Calculated properties

Formula & Case & Method & Remark & Polymorph energy of the bulk from which the slab was cut, measured from the monoclinic (P21/c) bulk [meV per cation] \\
\hline
free-standing (001) slab of polar orthorhombic (Pca21) Hf0.5Zr0.5O2 with 12 cation layers & alternately stacked Hf and Zr planes, polar direction parallel to c, bare faces designated by the polarization of the bulk-truncated slab & PBEsol on r2SCAN+rVV10 geometries & not checked against measurements & 55.8 \\
a free-standing (111) film of 5 cation layers cut from polar orthorhombic (Pca21) ZrO2 & polar axis c, with 3 NH3 taken up on each face per 46 Å² cell & r2SCAN on r2SCAN+rVV10 geometries & not checked against measurements & 50.0 \\
free-standing (110) slab of tetragonal (P42/nmc) HfO2 with 5 cation layers & indices defined for lattice constants 3.6, 3.6, 5.2 Å, nothing adsorbed, not allowed to lower its symmetry & HSE06 on r2SCAN+rVV10 geometries & not checked against measurements & 154.7 \\